Computed values

crystal  case  method  remark  E_seg vs. substitutional solute in bulk Mo (E_seg < 0: segregation favored) [eV]
Sc at the Σ13 (510) symmetric tilt grain boundary about [001] in bcc Mo  Mo substitutional site, 2.2 Å off the boundary plane, 1 solute/0.76 nm²  DFT (r2SCAN)  this method missed its lab check  -0.18